Calculated properties

DFT-r2SCAN gives rhombohedral Mg2Pb5Se2Te5 (#160) (remark: doubtful: the gap is so narrow that the bands may be inverted) a conduction-band effective mass of 0.63 m_0.

GAM gives monoclinic K2Li2HfS4 (#12) (sheared by +1.12% between the [010] and [001] axes) (remark: doubtful) a conduction-band effective mass of 0.61 m_0.

r2SCAN+SOC predicts that tetragonal Au5Al2 (#139) (at a pressure of 2.5 GPa) (remark: doubtful: it relaxed to a cell whose proportions differ from the given one's by over 8%) has a mean atomic volume of 16 Å^3/atom.

PET-OMAD-S (machine-learned potential) gives Rh10SnGe5 (Pm) (remark: without LO-TO splitting) a highest Γ-point phonon frequency of 276 1/cm.

PBEsol+SOC gives trigonal Al9Y3N2 (#164) a density of electronic states g(E) within roughly 0.4 eV on either side of the Fermi level of 0.458 states/eV per atom.

DFT-HSE06 gives monoclinic CuNb2O6 (copper niobate) (#12) (remark: not the ground state) a cell parameter a of 9.775 angstrom, a b-axis lattice constant of 3.782 angstrom, a c of 6.424 angstrom, a D_calc of 5.253 g/cc, a mean nearest-neighbour distance of 1.847 angstrom and an angle between the a and c axes of the conventional cell of 113.2 degrees. Measurements on CuNb2O6 (phase not stated) find a density of 5.6 g/cm³.

DFT-HSE06 predicts that orthorhombic Gd3Sn7 (#65) has a ΔE_f of -0.6 eV atom⁻¹.

SevenNet-l3i5 (machine-learned potential) gives Cd5ZnS3Se3 (P3m1) an elastic stiffness constant C44 of 13.42 GPa, a ν_H of 0.362, a longitudinal wave velocity of the polycrystalline aggregate of 3.772 km/s, a speed of sound (shear waves, polycrystal) of 1.752 km/s and a Debye temperature (elastic) of 195.8 K.

vdW-DF-cx predicts that SnBi4S7 (P-3m1) has an orientationally averaged effective hole mass (harmonic average) of 0.229 m_0.

PET-OMAD-S (machine-learned potential) gives monoclinic In3GaAl6As6Sb4 (#5) (uniaxial strain ε = -1% along [100]) a strain energy per atom of 0.385 meV atom⁻¹ and an applied uniaxial stress (σ > 0 for tension) of -0.476 GPa.

DFT-PBEsol predicts that triclinic Y2Au2ZnHg2 (#1) (remark: doubtful: a label or description may not fit the structure that was computed) has a density of electronic states g(E) within roughly 0.4 eV on either side of the Fermi level of 0.506 states/eV per atom.

DFT-r2SCAN gives orthorhombic MgNiGaO4 (#74) (+0.5% equibiaxial strain in (100)) a net magnetic moment μ of 0.1 μB/atom.